Calculated properties

[CCSD(T)//ωB97X-D3(BJ)] gas-phase reaction HN(CH3)2 + cyclo[CH2SiH2CH2SiH2] → CH3N(CH3)SiH2CH2SiH2CH3, second reactant: a molecular model of a carbosilane ring of two Si; surface modeled: a low-k organosilicate (remark: not checked against measurements): 298 K activation enthalpy for the singlet channel measured from the separated-reactant asymptote = 94.9 kJ mol⁻¹